Computed values

short-circuited Ru(0001)/Pca2_1-Hf0.5Zr0.5O2(111)/Ru(0001) heterostructure, 10 cation planes thick, ordered alloy, hcp Ru strained to fit the film, abrupt single-domain model, polarization counted from cubic fluorite
functional: PBEsol on r2SCAN+rVV10 geometries
remark: not checked against measurements
out-of-plane electric field E_film (negative if opposed to the polarization P): 0.8 MV/cm

SrRuO3/t-BaTiO3 (P4mm)/SrRuO3 (001) junction with RuO2-terminated electrodes at zero bias (short circuit), 21 cation planes thick, ending in BaO, cubic perovskite SrRuO3 strained to fit the film, abrupt single-domain model
functional: RPBE on r2SCAN+rVV10 geometries
remark: not checked against measurements; sensitive to spin; a band edge is near the Fermi level in r2SCAN+rVV10, so carriers may spill into the film
out-of-plane electric field E_film (negative if opposed to the polarization P): -2.0 MV/cm

short-circuited Mo(110)/Pca2_1-Hf0.5Zr0.5O2(001)/Mo(110) heterostructure, 8 cation planes thick, ordered alloy, bcc Mo strained to fit the film, abrupt single-domain model, polarization counted from cubic fluorite, with 1/6 O removed for each outermost cation at its top interface, polarized away from the top interface
functional: PBEsol on r2SCAN+rVV10 geometries
remark: not checked against measurements
out-of-plane electric field E_film (negative if opposed to the polarization P): -1.4 MV/cm

a shorted capacitor of polar (Pca21) Hf0.5Zr0.5O2 (001) between W(110) electrodes, 8 cation planes thick, ordered alloy, bcc W strained to fit the film, abrupt single-domain model, polarization counted from cubic fluorite, with 1/2 O added for each outermost cation at its top interface, polarized toward the top interface
functional: RPBE on r2SCAN+rVV10 geometries
remark: not checked against measurements
out-of-plane electric field E_film (negative if opposed to the polarization P): -0.7 MV/cm